According to DFT-PBEsol, Sn6S5Se (Amm2) (at 2 GPa) has an average volume per atom of 23 A^3/atom.

According to rigid-ion Morse (force field), SnGe2SiO8 (Cmmm) (remark: without LO-TO splitting) has a maximum zone-center phonon frequency (no LO-TO splitting) of 969 cm⁻¹.

Experiment gives Cu2GeSe3 (Imm2) a = 5.589, c = 5.485 Å (298 K, on the paper's own axes). Experiment gives unstrained Cu2GeSe3 (Imm2) a density of 5.65 g/cm³. According to DFT-r2SCAN, orthorhombic Cu2GeSe3 (-0.5% equibiaxial strain in (001)) has a lattice parameter a of 3.966 Å, a lattice constant b of 11.67 Å, a c-axis length of 5.574 Å, a mass per unit volume of 5.621 g cm⁻³, a mean nearest-neighbour (NN) spacing of 2.383 Å and a shortest Ge–neighbor distance in the first coordination shell of 2.372 Å.

At the DFT-PBEsol level, MnFePtNi (Pmmm) (remark: not the ground state) shows a longest Fe–neighbour distance in the first coordination sphere of 2.581 Å.

At the PBE+D3(BJ) level, AlB2P3 (P-3m1) shows a mass per unit volume of 2.587 g cm⁻³, a mean nearest-neighbour (NN) spacing of 2.006 Å, a lattice parameter a of 3.227 Å, a c-axis length of 20.15 Å and an average P-site bond length (3 nearest neighbors) of 2.035 Å.

At the DFT-r2SCAN level, W3Mo5N8 (P3m1) shows a lattice parameter a of 2.850 Å, a c-axis length of 22.97 Å, a mass per unit volume of 11.75 g cm⁻³, a mean nearest-neighbour (NN) spacing of 2.154 Å, a shortest W–neighbor distance in the first coordination shell of 2.125 Å and a longest W–neighbour distance in the first coordination sphere of 2.258 Å.

According to MACE-MPA-0 (machine-learned potential), TiCu (P-6m2) (-1.6% equibiaxial strain in (0001)) (remark: without LO-TO splitting) has a maximum zone-center phonon frequency (no LO-TO splitting) of 228 cm⁻¹.

According to DFT (LDA), LuTaO4 (Cmmm) has a computed energy gap of 2.6 eV.